Computed values

| formula | case | theory | remark | charge state of lowest formation energy with EF at the germanium valence band edge [e] | stable charge state at the Ge CBM [e] |
|---|---|---|---|---|---|
| interstitial H near the Ge(001)/HfO2 interface | 7.0 Å into the Ge from interface 1, the upper (001) face of Ge against HfO2, bonded to 2 Ge at charge +1, bonded to 1 Ge at charge -1 | HSE06 | one site in one model; shallow levels aren't counted | 1 | -1 |
| oxygen vacancy with added fluorine near the interface between Al2O3 and (001) germanium | 0.4 Å deep in a-Al2O3 from interface 1 (top (001) surface of Ge) | HISS | one site in one model; shallow levels aren't counted; includes a wider rearrangement of the stack; its depth differs with its charge | 1 | -1 |
| a regular Ge-Ge bond with added F near the interface of nitrided GeO2 on Ge(001) | 1.1 Å into the Ge from interface 2 | TASK | one site in one model; shallow levels aren't counted; the passivant doesn't stay bonded at the defect | 1 | -1 |